Calculated properties

PBEsol ΔSCF on r2SCAN+rVV10 geometries run on amorphous InGaZnO4 surface with OH at an areal density of 6.9 nm⁻², Ga atom (in C2H6Ga; bonded to 2 C, and to 2 O of the surface) of reacted GaMe3 (split into C2H6Ga (on O) and CH3 (on Ga)), surface coverage 0.86 nm⁻² (remark: its lab check passed, but had no case like this; one small patch, and a learned potential made the glass; the surface is metastable, as it has a lower form; its calibration, in a metal, may not carry over; other products may be lower) finished: Ga 2p3/2 core ionization energy (relative to the vacuum level of the surface with no adsorbate, calibrated using one experimental peak) = 1121.63 eV